Simulation summary

Calculations on a C atom (in CH2; bonded to 2 H, and to 2 Si of the surface) of reacted CH2 (inserted into a surface Si-Si bond) on Cl-terminated Si(100)-(2×1) (one Cl per dimer atom) (adsorbate coverage of 0.85 per nm²) with HSE06 ΔSCF on r²SCAN+rVV10 geometries (remark: other products may be lower) yield a BE(C 1s) relative to E_vac of the surface prior to adsorption (single-line experimental calibration) of 289.16 eV.
Calculations on an In atom (bonded to 5 O; 2.74 Å from the defect) at an O vacancy holding one H (charge +1; as H on metal; the missing O was bonded to 3 In and 1 Ga; nearest metals In at 2.0 Å, In at 2.4 Å, Ga at 2.5 Å, In at 2.6 Å and In at 2.8 Å) in a-In-Ga-O (cation ratio In:Ga = 3:1) with DFT-r2SCAN (remark: not checked against measurements; a learned potential made the glass; includes a lasting rearrangement of the glass; without the cell's charged background, about 0.2 eV higher per unit of positive charge; with the core hole its sign may differ) yield an initial-state In 1s core-level shift (CLS) from the mean In binding energy in the defect-free film of 0.34 eV and a ΔEB(In 1s, initial state) with respect to the same site in the defect-free cell of 0.02 eV.
Calculations on a Si atom (in Cl5Si2; bonded to 2 Cl and Si, and to O of the surface) of the adsorbed product of the step O-H* + Si2Cl6 → O-Si(SiCl3)Cl2* + HCl (SiCl3 = trichlorosilyl) on hydroxylated wurtzite ZnO(10-10), with 3.0 terminal OH, 3.0 bridging OH and 3.0 H2O per nm² (coverage 0.75 per nm²) with r²SCAN on r²SCAN+rVV10 geometries (remark: the product may have lower forms) yield a net Bader charge of the silicon atom in the ground state of 2.46 e, a final-state Bader charge of Si, including the core-hole charge of 1.69 e and an adsorbate's uptake of Bader electrons in response to core ionisation (overstates the charge transfer) of 0.27.
With RPBE on rescaled r²SCAN geometries, we obtain for a Cl_i center in HfC [No. 225] (Cl pushes one C aside and takes its lattice position, Cl2 atmosphere at 1 bar, barring compound formation) (remark: not checked against measurements) a log10 of the chlorine solubility (atoms per host atom) at 100 °C of -66.7, a log10 of the chlorine solubility (atoms per host atom) at 400 °C of -38.6 and a log10 of the chlorine solubility (atoms per host atom) at 800 °C of -25.5.
Calculations on a Si atom (bonded to 1 N at 1.76 Å, 1 O at 1.79 Å and 2 C at 1.80 to 1.82 Å; bonded to the added N; 0.9 Å into the 4H-SiC from the interface) at N on C's site with added H (charge +2; 0.5 Å into the 4H-SiC from the interface) in a stack of SiO2 film on (11-20)-oriented 4H-SiC with HSE06 ΔSCF (remark: atoms' shifts narrowly missed their lab check; one small model of the interface; the frozen core made Si's shifts 12% too large in test molecules) yield a Si 2p core-level shift relative to the mean binding energy inside defect-free 4H-SiC of 2.75 eV.
Calculations on an O atom (bonded to 3 Ga; 3.36 Å from the defect) at interstitial H (charge -1; as H on metal; nearest metals Ga at 1.7 Å, Ga at 1.9 Å, In at 3.3 Å, Ga at 3.4 Å and Ga at 3.4 Å) in amorphous In-Ga oxide (In:Ga = 1:2) with DFT-r2SCAN (remark: not checked against measurements; a learned potential made the glass; usually not the lowest form at this charge; without the cell's charged background, about 0.2 eV higher per unit of positive charge; with the core hole its sign may differ) yield an initial-state O 1s core-level shift (CLS) from the mean O binding energy in the defect-free film of 0.82 eV and a ΔEB(O 1s, initial state) with respect to the same site in the defect-free cell of -0.01 eV.
With DFT-PBEsol, we obtain for randomly placed Ru atoms on Cu sites in Cu [Fm-3m] (5.8 per 100 lattice sites) a root-mean-square displacement of atoms from their ideal lattice positions of 0.03 angstrom and a largest eigenvalue of the strain tensor relative to the volume-matched perfect crystal, in any cell, accurate to within 2 points of 0.3 %.
With PBE0-D4//rev-vdW-DF2, we obtain for the sublimation Bi2(Et)4(s) → Bi2(Et)4(g) (2 formula units per primitive cell of the P21/c molecular crystal) (remark: the same calculation in rev-vdW-DF2 missed its lab check on differences between like compounds) an electronic sublimation energy (no vibrational corrections) of 98.8 kJ mol⁻¹, a heat of sublimation at 298 K of 95.2 kJ mol⁻¹ and a D4 term of the sublimation energy excluding zero-point and thermal effects of 111.1 kJ mol⁻¹.
Calculations on the gas-phase dissociative ionization e⁻ + SbCl3(PMe3) → SbCl2(PMe3)⁺ + Cl + 2 e⁻ with r²SCAN-D4//ωB97X-D3(BJ) (remark: not checked against measurements) yield an Eth (thermochemical, 0 K) of 9.25 eV.
With DFT-r2SCAN, we obtain for a freestanding 1.28 nm thick membrane with (0001) surface orientation, made of WC [No. 187] (ordered array of 6.8 oxygen adatoms per nm² on the upper face of 9 atomic layers ending in tungsten on both sides) (remark: not checked against measurements) an energy of adsorption per oxygen atom from 1/2 O2, negative when bound, neglecting zero-point vibrations of -4.80 eV.
Calculations on interstitial hydrogen close to the interface of a-HfO2 on 1L WS2 (site in a-HfO2 at 5.6 Å from interface no. 2, bound to 1 O in the +1 state and to 3 Hf in the -1 state) with HSE06+D3(BJ) (remark: one site in one model; its depth differs with its charge) yield a net spin magnetic moment in charge state +1 of 0.00 Bohr magnetons, a distance from the H atom to its nearest bonded neighbor, O, in the +1 charge state of 0.965 angstrom and an IAO charge of the H atom, charge state +1 of 0.39 e.
Calculations on Al(C2H5)2(Cp)(ads) → Al(C2H5)2(ads) + Cp(ads) on Al3Sc(111) with Al/Sc termination with r²SCAN+rVV10//rev-vdW-DF2 (remark: the same calculation in rev-vdW-DF2 missed its lab check; an adsorbate's ring lies on the surface, and has nearly left its metal) yield a forward activation barrier from the adsorbed reactant of 0.25 eV.
With ωB97M-V//ωB97X-D3(BJ), we obtain for the gas-phase ligand exchange Ta(CH3)Cl4 + Al(CH3)3 → Ta(CH3)2Cl3 + Al(CH3)2Cl (remark: not checked against measurements) a heat of reaction ΔH at 298 K of -36.3 kJ mol⁻¹, a ΔG_rxn (100 °C, 1 bar) of -38.0 kJ mol⁻¹, a ΔG_rxn (200 °C, 1 bar) of -38.9 kJ mol⁻¹, a ΔG_rxn (300 °C, 1 bar) of -39.8 kJ mol⁻¹ and a ΔG_rxn (400 °C, 1 bar) of -40.8 kJ mol⁻¹.
Calculations on a perovskite BaTiO3 supercell of 8 formula units with 1 Ti replaced by Al and another 1 by Nb (most stable configuration found, fully relaxed, monoclinic Cm, pseudocubic a ≤ b ≤ c) with PBEsol on r²SCAN+rVV10 geometries (remark: this method missed its lab check) yield an electronic dielectric constant along a of 5.85, an optical dielectric constant along the b axis of 5.85 and an optical permittivity ε∞ along c of 5.77.
With harmonic transition-state theory on r²SCAN+rVV10//rev-vdW-DF2, we obtain for the Al(C2H5)2F* → Al(C2H5)2* + F* step on Al-terminated D0₂₃-ZrAl3(110) (remark: the same calculation in rev-vdW-DF2 missed its lab check on barriers; a reactant or product has no intact minimum) a log10 of the forward rate constant in s⁻¹ at 200 °C of 7.4, a log10 of the forward rate constant in s⁻¹ at 300 °C of 8.3, a log10 of the forward rate constant in s⁻¹ at 400 °C of 9.0 and a log10 of the fraction of gas-phase collisions with the surface that lead to reaction at 300 °C of 0.0.
Calculations on a 4-atom Sb cluster on bare GaAs(110) (lowest flat-lying form) with r²SCAN+rVV10 yield a shortest Sb-Sb bond length in the cluster of 2.89 angstrom, a shortest distance to a surface As atom of 2.63 angstrom, a total Bader charge of the cluster of 0.22 e, a cluster net spin magnetic moment from Hirshfeld analysis of 0.0 Bohr magnetons and a cluster adhesion energy referenced to the unrelaxed gas-phase cluster in its supported shape (positive means bound) of 5.58 eV.